Simulation summary

Ti3WRu4 [Pmmm]
functional: r²SCAN+SOC
formation energy: -0.5 eV per atom

NbTi3Sb2P2 [P3m1]
functional: DFT-PBEsol
formation energy: -0.9 eV per atom

Mg2Y2Cu2AsP3 [Cm]
functional: DFT-HSE06
formation energy: -1.0 eV per atom

NaCd2InSe3S [Cm]
functional: WC
remark: doubtful: it includes the strain energy of another functional's geometry
formation energy: -0.7 eV per atom

AgCu4 [I4/m]
functional: DFT-HSE06
formation energy: 0.1 eV per atom

WIr2In [P4/mmm]
functional: DFT-PBEsol
formation energy: -0.2 eV per atom

Li3AuSe2 [R-3c]
functional: MS2
remark: doubtful: it includes the strain energy of another functional's geometry
formation energy: -0.9 eV per atom

Ru4AlGe3 [Im-3m]
functional: DFT-r2SCAN
formation energy: -0.4 eV per atom

HgZn3Se3Te [R3m]
functional: DFT-r2SCAN
formation energy: -0.6 eV per atom

Na2MoO2Te2 [C2/c]
functional: DFT-PBEsol
formation energy: -1.1 eV per atom

HgAu5Cu2 [I4/mmm]
functional: DFT-PBEsol
formation energy: 0.0 eV per atom

Hg4Se3S [Amm2]
functional: r²SCAN+D3(BJ)-ATM
formation energy: -0.2 eV per atom

MgAg2TiSe4 [I-4]
functional: DFT (LDA)
remark: doubtful: it includes the strain energy of another functional's geometry
formation energy: -0.6 eV per atom

Ba2CuAl2 [R-3m]
functional: r²SCAN+SOC
formation energy: -0.2 eV per atom

Ru2TaNbN4 [P3m1]
functional: DFT-r2SCAN
formation energy: -0.3 eV per atom

Ba2SrWO6 [C2/m]
functional: DFT-r2SCAN
formation energy: -3.0 eV per atom

CsCoS2 [Immm]
functional: MACE-MPA-0 (machine-learned potential)
remark: doubtful: it relaxed to a cell whose proportions differ from the given one's by over 8%
formation energy: -0.7 eV per atom

TiPtHg [P4/nmm]
functional: DFT-PBEsol
formation energy: -0.5 eV per atom

Hf3SiO8 [I-42m]
functional: DFT-PBEsol
remark: doubtful: two programs disagree under PBEsol
formation energy: -3.4 eV per atom

VMo [Cmmm]
functional: RPA@r²SCAN
formation energy: -0.1 eV per atom

ScIrGa5 [P4/mmm]
functional: WC
formation energy: -0.5 eV per atom

MgGa2GeN4 [I-42m]
functional: DFT-r2SCAN
formation energy: -0.7 eV per atom

TaSi3C4 [R3m]
functional: LAK
remark: doubtful: it includes the strain energy of another functional's geometry
formation energy: -0.1 eV per atom

Zr3GeO8 [C2/m]
functional: DFT (LDA)
remark: doubtful: it includes the strain energy of another functional's geometry
formation energy: -3.3 eV per atom

CuAgCdSnS2Te2 [C2]
functional: PET-OMat-S (machine-learned potential)
formation energy: -0.3 eV per atom

ZrPd2Cu [I4/mmm]
functional: DFT-PBEsol
formation energy: -0.6 eV per atom

Ba2Cu2CoO2Se2 [I4/mmm]
functional: DFT-PBEsol
formation energy: -1.3 eV per atom

RuRhP [F-43m]
functional: DFT (LDA)
formation energy: -0.6 eV per atom

TiIrCoAl [F-43m]
functional: DFT (LDA)
formation energy: -0.8 eV per atom

Rb2BiSbO4 [C2]
functional: SevenNet-0 (machine-learned potential)
formation energy: -1.5 eV per atom

Sr2Ca2Zn2BiAs3 [Cm]
functional: DFT-r2SCAN
formation energy: -1.1 eV per atom

Cd5STe3Se [P1]
functional: DFT-HSE06
formation energy: -0.7 eV per atom